Computed values

CHGNet 0.3.0 (machine-learned potential) predicts that V3TiO8 (P2/m, no. 10) ((001) in-plane biaxial strain of -1.5%) has an average volume per atom of 10 Å³/atom.

PBE gives CrInNa2O4 (C2/m, no. 12) a net magnetic moment μ of 0.4 μ_B/atom.

SevenNet-0 (machine-learned potential) gives ordered Ge1.5Si1.5N4 (R-3m, no. 166) ((0001) in-plane biaxial strain of +1.5%) a strain energy Es of 8.160 meV/atom and an average in-plane normal stress (+ tensile, − compressive) of 8.847 GPa.

PET-OMat-S (machine-learned potential) predicts that ordered Cd0.2Mg0.8O (I-4m2, no. 119) ((001) in-plane biaxial strain of +1.6%) has an average volume per atom of 13 Å³/atom.